When CrSeTe in P3m1 is calculated with optB88-vdW, the calculated VBM–CBM gap is 0.0 eV.